First-principles data

| formula | symmetry | theory | bulk modulus [GPa] |
|---|---|---|---|
| Ag2HgSbTe4 | I-42m | PET-OMAD-S (machine-learned potential) | 40 |